{"formula": "Na3LaI3Br3", "sg": "Cm", "xc": "r2SCAN+rVV10", "ρ_calc [g/cm^3]": 3.91, "energy of cohesion [eV per atom]": 3.38}
{"formula": "cesium tin selenide Cs2Sn4Se9", "sg": "C2", "xc": "r2SCAN+rVV10", "ρ_calc [g/cm^3]": 4.90, "decomposition energy ΔE_d (compound minus competing phases) [meV/atom]": 44, "energy of cohesion [eV per atom]": 3.32}
{"formula": "strontium titanium fluoride SrTiF5", "sg": "P2_1/c", "xc": "r2SCAN", "ρ_calc [g/cm^3]": 3.39, "decomposition energy ΔE_d (compound minus competing phases) [meV/atom]": 28, "energy of cohesion [eV per atom]": 5.44}
{"formula": "CrReMn2H2", "sg": "C2/m", "xc": "PBE", "ρ_calc [g/cm^3]": 11.13, "decomposition energy ΔE_d (compound minus competing phases) [meV/atom]": 47, "energy of cohesion [eV per atom]": 4.03, "electronic density of states at the Fermi level N(E_F) [per eV per atom]": 0.50}
{"formula": "silver protactinium selenide AgPaSe3", "sg": "R-3", "xc": "r2SCAN+D4", "ρ_calc [g/cm^3]": 7.08}
{"formula": "ZnCr2O4 (zinc chromite)", "sg": "Fd-3m", "xc": "r2SCAN", "ρ_calc [g/cm^3]": 5.39, "decomposition energy ΔE_d (compound minus competing phases) [meV/atom]": -57, "energy of cohesion [eV per atom]": 5.11, "expt.": "density 5.29 g/cm³ (298 K)"}
{"formula": "KTaF6", "sg": "P2/c", "xc": "r2SCAN+rVV10", "ρ_calc [g/cm^3]": 4.59, "energy of cohesion [eV per atom]": 5.35}
{"formula": "nickel iron sulfide Ni11Fe4S16", "sg": "P3m1", "xc": "r2SCAN", "ρ_calc [g/cm^3]": 5.06, "decomposition energy ΔE_d (compound minus competing phases) [meV/atom]": 34, "energy of cohesion [eV per atom]": 4.25, "electronic density of states at the Fermi level N(E_F) [per eV per atom]": 0.28}
{"formula": "CoNi3 intermetallic", "sg": "P6_3/mmc", "xc": "PBE", "ρ_calc [g/cm^3]": 8.92, "decomposition energy ΔE_d (compound minus competing phases) [meV/atom]": 25, "energy of cohesion [eV per atom]": 4.81, "electronic density of states at the Fermi level N(E_F) [per eV per atom]": 1.75}
{"formula": "LiPb intermetallic", "sg": "R-3m", "xc": "r2SCAN", "ρ_calc [g/cm^3]": 7.56, "energy of cohesion [eV per atom]": 2.44, "electronic density of states at the Fermi level N(E_F) [per eV per atom]": 0.40}
{"formula": "copper palladium oxide CuPdO2", "sg": "I4_122", "xc": "r2SCAN", "ρ_calc [g/cm^3]": 7.24, "decomposition energy ΔE_d (compound minus competing phases) [meV/atom]": 5, "energy of cohesion [eV per atom]": 4.13}
{"formula": "Sr2LaInS4", "sg": "P4/mmm", "xc": "r2SCAN+rVV10", "ρ_calc [g/cm^3]": 4.40, "energy of cohesion [eV per atom]": 4.87, "electronic density of states at the Fermi level N(E_F) [per eV per atom]": 0.272}